Simulation summary

With PET-OMat-S (machine-learned potential), we obtain for the neutral yttrium vacancy (V_Y) (9-fold site) in Y5InAl2 (Fmmm) (32-atom simulation cell, with respect to the elemental phases) a defect formation enthalpy ΔHf of 2.30 eV.